Computed values

Q: What does r2SCAN give for a dilute Rh dopant in Co4Ge6Mn (I-42m)?
A: The dilute heat of solution of Rh is -0.91 eV, the solution enthalpy ΔH_sol of Rh at the solid solubility limit is 0.21 eV and the lattice volume change per dissolved rhodium atom is 7.1 Å3.

Q: What does r2SCAN give for a dilute Rh dopant in Ni7PtSi8 (P-1)?
A: The dilute heat of solution of Rh is -1.67 eV, the solution enthalpy ΔH_sol of Rh at the solid solubility limit is 0.18 eV and the lattice volume change per dissolved rhodium atom is -2.4 Å3.

Task: estimate the r2SCAN result for a dilute Rh dopant in AlFeSi2 (Cmcm).
Answer: dilute heat of solution of Rh -1.93 eV, solution enthalpy ΔH_sol of Rh at the solid solubility limit 0.75 eV and lattice volume change per dissolved rhodium atom 6.9 Å3

Q: What does r2SCAN give for a dilute Rh dopant in C3Ti4 (C2/m)?
A: The dilute heat of solution of Rh is 1.46 eV, the solution enthalpy ΔH_sol of Rh at the solid solubility limit is 2.84 eV and the lattice volume change per dissolved rhodium atom is 14.8 Å3.

Task: estimate the r2SCAN result for a dilute Rh dopant in Co7Ni (Fm-3m).
Answer: dilute heat of solution of Rh 0.03 eV, solution enthalpy ΔH_sol of Rh at the solid solubility limit 0.10 eV and lattice volume change per dissolved rhodium atom 5.0 Å3